Calculated properties

With DFT (PBE), we obtain for the ordered Ge₀.₂₅Si₀.₇₅(1 0 0) surface (#42) (slab thickness 11.7 Å, H-passivated) a valence band maximum below the vacuum level of 4.55 eV. With DFT (PBEsol), we obtain for the GaAlO₃(112̄0) surface (#148) (t_film = 4.9 Å) a valence band maximum below the vacuum level of 6.79 eV. Calculations on the B1 aluminum nitride(0 0 1) surface (t_film = 22.2 Å) with HSE06+D3(BJ) yield a valence band maximum below the vacuum level of 5.28 eV. Experimentally, AlN (P63mc) has an ionisation energy of 9.5 eV (air-exposed epitaxial film, unchanged after sputter and anneal, synchrotron ARUPS). With DFT (PBEsol), we obtain for the (311) surface of CaCl2 (Fm-3m) (10.0 Å film) a valence band maximum below the vacuum level of 7.97 eV.